RPBE gives tetragonal Mg₂SnZnO₄ in P4/mmm (remark: doubtful: the cell and its end members may not have kept one structure) a ΔE_mix vs. Pm3̄m Mg₃ZnO₄ and Pm3̄m Sn₃ZnO₄ of 180.9 meV atom⁻¹.
DFT (PBE) gives tetragonal ordered Mg₀.₅Zn₀.₅SnO₂ in P4/mmm (remark: doubtful: it includes the strain energy of another functional's geometry) a ΔE_mix vs. Pm3̄m Mg₃ZnO₄ and Pm3̄m Sn₃ZnO₄ of 155.9 meV atom⁻¹.